Computed values

Mg₂Si₂As₃P (C2) | QSGW with the vertex | band gap by QSGW with the vertex: 2.17 eV | least direct gap by QSGW with the vertex: 2.17 eV
Ba₂Rh₁₂Sb₇ (P6̄) | r²SCAN, from the Fermi surface | mean plasma frequency: 1.55 eV
ZrSn₂Se₄ (Pbam), (130)-oriented surface | r²SCAN+rVV10 | surface energy: 0.23 J/m2
V6O13 (C2/m) | r²SCAN | density: 3.95 g/cm³ | energy above competing phases: -11 meV/atom | cohesive energy: 6.01 eV/atom | states at Fermi level: 0.23 per eV per atom; vs measured: density 3.92 g/cm³
Mg₃NiO₄ (Pm3̄m), (100)-oriented surface | r²SCAN+U+rVV10 (remark: from the mean of two faces 0.4 eV apart) | semilocal electron affinity: 1.36 eV | semilocal ionisation energy: 5.27 eV
Zr6C5 (C2/m), dilute La solute | PBEsol | heat of solution of La on Zr's site: 2.71 eV | heat of solution of La on Zr's site at saturation: 2.71 eV | change of volume by one atom of La on Zr's site: 9.8 Å³
Ti₄Zn₃Ga (Pmmm), (001)-oriented surface | r²SCAN | adsorption energy of F by r2SCAN: -2.152 eV
Mg₂CdTe₃ (Cc) | DD-RSH-CAM with spin-orbit coupling | calculated excess of the least direct gap over the band gap by DD-RSH-CAM: 0.00 eV
CrFeAs₄ (P2/m), (011)-oriented surface | RPBE | adsorption energy of N by RPBE: 0.75 eV
Sr₃LaCo₂O₈ (Amm2) | r²SCAN+U | density: 5.92 g/cm³ | energy above competing phases: -9 meV/atom
Sr₃PbI₈ (P1̄) | r²SCAN | net moment: 0.00 μB/atom
Cs₁₆Hg₇SnI₈Br₂₄ (Cm), (001)-oriented surface | r²SCAN | surface energy: 0.07 J/m2